DFT results

Calculations on BaAu$_3$Si in R3m, #160 with HSE06 (remark: doubtful: it includes the strain energy of another functional's geometry) yield a ΔE relative to I4mm of -21.61 meV per atom.